Calculations on Au2KO4P [I-42m] with DFT (PBEsol) yield an enthalpy of formation of -1.2 eV atom⁻¹.
With DFT (PBEsol), we obtain for CGe2Si5 [Pmm2] an enthalpy of formation of 0.2 eV atom⁻¹.
With DFT (r2SCAN), we obtain for GeLaPd2Sb [P4/nmm] an enthalpy of formation of -1.0 eV atom⁻¹.
With DFT (LDA), we obtain for CdMg3O4 [Cmmm] (remark: doubtful: it includes the strain energy of another functional's geometry) an enthalpy of formation of -2.6 eV atom⁻¹.
Calculations on GeInO3 [P-31m] with LAK yield an enthalpy of formation of -1.8 eV atom⁻¹.
With SevenNet-0 (machine-learned potential), we obtain for low-cristobalite AlO4P [C2221] an enthalpy of formation of -2.7 eV atom⁻¹. In the lab, AlO4P (phase not stated) shows a formation enthalpy of -1733.8 kJ/mol (single crystal, 298 K).
With DFT (r2SCAN), we obtain for BaLaS2F [P4/nmm] an enthalpy of formation of -3.0 eV atom⁻¹.
With MS-B86bl, we obtain for Sb4Te3 [R-3m] an enthalpy of formation of -0.1 eV atom⁻¹.